{"compound": "W4Ag", "space_group": "I4/m", "method": "r²SCAN", "V/N [Å³/atom]": 16}
{"compound": "NiCu3Al3", "space_group": "R3m", "method": "MACE-MPA-0 (machine-learned potential)", "V/N [Å³/atom]": 13}